Computed values

When a bilayer of α-In2Se3-type Al2Te3 (fourfold side up) on α-In2Se3-type Al2Te3 (fourfold side down) in AbBcA BcAaB stacking (sites lettered from the bottom, anions in capitals) is calculated with rev-vdW-DF2 (remark: not checked against measurements), the VBM relative to the vacuum level above is -4.414 eV and the energy of the conduction band bottom with the top-side vacuum level set to zero is -3.656 eV.

We ran DD-r2SCAN on a defect pair of Zr substituting for Si and Zr substituting for Si in alpha-quartz silica (net spin 0 μB at charge 0 and 1 μB at charge -1, in a metastable form at charge -1) (remark: the same atoms are lower as another defect; the pair isn't bound at some charges; such values missed their lab check) and found that its vertical electron photoionization energy of the defect in charge state -1 is 2.98 eV, its E_em for hole capture at q = -1 (vertical, if radiative) is 7.60 eV and its vertical absorption energy for exciting a valence band electron to the defect at charge 0 is 10.57 eV.

We ran binary-encounter-Bethe (BEB) theory on G0W0 levels//ωB97X-D3(BJ) on gaseous Si(vinyl) (name: vinylsilicon) (remark: not checked against measurements) and found that its total ionization cross section at an incident electron energy of 8 eV is 0.201 Å², its total ionization cross section at an incident electron energy of 10 eV is 0.654 Å², its total ionization cross section at an incident electron energy of 12 eV is 1.52 Å², its total ionization cross section at an incident electron energy of 15 eV is 2.86 Å², its total ionization cross section at an incident electron energy of 20 eV is 5.03 Å² and its total ionization cross section at an incident electron energy of 30 eV is 7.77 Å².

When γ-InSe (R3m) with Zn on 2% of the In sites (3.4×10²⁰ cm⁻³) (bulk layered crystal, periodic array of neutral dopants, site beside 3 Se and 1 In (in its layer's lower half, along z), at the undoped r2SCAN+rVV10 lattice, site symmetry 3m, no spin-orbit coupling) is calculated with TASK on r2SCAN+rVV10 geometries (remark: the same calculation in HSE06 missed its lab check; another form is close in energy, and other methods may prefer it), the rigid-band blue shift of the absorption edge of the undoped host at the same hole density is 0.466 eV, the rigid-band optical mass of the undoped host at the same hole density is 0.526 m_e and the unscreened ħω_p (undoped host, rigid bands, same hole concentration) is 0.944 eV.

When Co substituting for Zr in monoclinic zirconia (charge +2, spin 5/2, about C1 symmetry, nucleus: O with 1 Co at 1.99 Å and 3 Zr at 2.22 to 2.67 Å, 1.99 Å from the atom with the most spin) is calculated with r2SCAN on HSE06 geometries (remark: a lower, rearranged state exists; the ground state is unsure; in a test radical the isotropic part was over 25% off the all-electron value), the ¹⁷O isotropic hyperfine coupling constant is -7.79 MHz and the ¹⁷O anisotropic HFCC A_aniso (A∥ = A_iso + 2A_aniso) is -3.71 MHz.

When Y substituting for Ge in hexagonal germanium dioxide (charge 0, spin 1/2, about C1 symmetry, nucleus: O with 1 Ge at 1.81 Å and 1 Y at 2.48 Å, with the most spin) is calculated with r2SCAN on HSE06 geometries (remark: a lower, rearranged state exists), the ¹⁷O NQCC is -12.9 MHz and the spin-up minus spin-down electron count in the atom's Voronoi cell is 0.856 electrons.

When an intermediate structure along the reaction coordinate for gas-phase BCl3 addition to VOCl3 yielding V(BCl2O)Cl4 (singlet, with both the old and the new bonds) is calculated with r2SCAN-D4//ωB97X-D3(BJ) (remark: not checked against measurements), the relative enthalpy ΔH at 298 K (isolated reactants taken as zero) is 35.6 kJ/mol.

When the gas-phase conversion of Al(C2H5)Cl2 to AlCl3 via protonolysis by HCl with release of C2H6 is calculated with r2SCAN-D4//ωB97X-D3(BJ) (remark: the same calculation in ωB97M-V missed its lab check on activation energies), the ΔH‡ (298 K, singlet path, vs. separated reactants) is -10.8 kJ/mol.

We ran LAK on r2SCAN geometries on an O atom (bonded to 1 In, 1 Ga and 2 Zn; 3.88 Å from the defect) at an O vacancy holding one H (charge +1; as H on metal; the missing O was bonded to 2 Ga and 1 Zn; nearest metals Ga at 1.8 Å, Zn at 2.2 Å, Ga at 2.9 Å, Zn at 3.1 Å and Zn at 3.2 Å) in amorphous multicomponent oxide with In, Ga and Zn cations in a mole ratio of 1:1:2 (remark: such values missed their lab check; a learned potential made the glass; includes a lasting rearrangement of the glass) and found that its nuclear quadrupole coupling constant C_Q of ¹⁷O is 4.88 MHz.

When the reactant complex of the gas-phase abstraction W(CH3)6 + OH → W(CH2)(CH3)5 + H2O (doublet) is calculated with ωB97M-V//ωB97X-D3(BJ) (remark: not checked against measurements), the relative enthalpy ΔH at 298 K (isolated reactants taken as zero) is -7.4 kJ/mol.

We ran r2SCAN+rVV10 on a supported 5-atom Nb cluster on hydroxylated m-HfO2(-111) bearing 2.3 terminal and 2.3 bridging OH groups per square nanometre (unreacted with the surface) (remark: this method missed its lab check; rests on an intact structure that is metastable against reacting with the surface; the flat form isn't level) and found that its heaped or upright form energy, taken relative to the flat-lying form is -1.23 eV.

We ran HSE06 ΔSCF on an O atom (bonded to 2 Si at 1.62 to 1.66 Å with an angle of 142°; 3.3 Å from the defect's centre; 0.9 Å into the amorphous SiO2 from the interface) at a Si dangling bond (backed by three Si, a centre of the Pb family) (charge 0; spin moment 1 μB; 0.8 Å into the Si0.75Ge0.25 from the interface) in a stack of SiO2 on Si0.75Ge0.25(110) biaxially strained to the Si lattice constant (remark: atoms' shifts narrowly missed their lab check; one small model of the interface; the mean of any spin-split line) and found that its O 1s core-level shift with respect to the mean binding energy in the interior of a-SiO2 without the defect is -0.90 eV.

We ran DFT (PBEsol) on the band of the Mo-O stretch of O bonded to Mo and two Ti (one mode per cell) at the reacting site before the step MoO2Cl* → MoO2* + Cl* (earlier: MoO2Cl2 dissociates at its bond to Cl) on anatase TiO2(101), bare (1.2 nm² cell) (remark: such values missed their lab check in r2SCAN+rVV10) and found that its band position (harmonic approximation) is 764 cm⁻¹.

We ran DFT (r2SCAN) on an O atom (bonded to 3 In and 1 Zn; 3.99 Å from the defect) at interstitial H (charge -1; as H on metal; nearest metals In at 1.9 Å, In at 2.0 Å, In at 2.2 Å, In at 3.0 Å and Zn at 3.3 Å) in amorphous In-Zn mixed oxide with a molar In-to-Zn ratio of 2:1 (remark: not checked against measurements; a learned potential made the glass; usually not the lowest form at this charge; includes a lasting rearrangement of the glass; without the cell's charged background, about 0.2 eV higher per unit of positive charge; with the core hole its sign may differ) and found that its O 1s binding energy shift without final-state effects, relative to the O average in the defect-free film is -0.36 eV and its initial-state O 1s core-level binding energy shift relative to the same atom in the defect-free structure is 0.14 eV.

We ran HSE06 on r2SCAN geometries on an O atom (bonded to 1 In and 2 Zn; 3.54 Å from the defect) at an O vacancy holding one H (charge -1; as H on metal; the missing O was bonded to 3 Ga; nearest metals Ga at 1.7 Å, Ga at 2.0 Å, Ga at 2.2 Å, Ga at 3.0 Å and Zn at 3.3 Å) in amorphous InGaZnO4 (cooled at 3 K/ps) (remark: such values missed their lab check; a learned potential made the glass; metals trap two of the electrons, and in HSE06 such forms are almost never as stable as charge +1) and found that its nuclear quadrupole coupling constant C_Q of ¹⁷O is 4.45 MHz.

When the formation of Ta(N(CH3)2)4(SiH3) and SiH3N(CH3)2 from Ta(N(CH3)2)5 and Si2H6 in the gas phase is calculated with PW6B95-D3(BJ)//ωB97X-D3(BJ) (remark: not checked against measurements), the ΔH‡ (298 K, singlet path, vs. separated reactants) is 73.4 kJ/mol.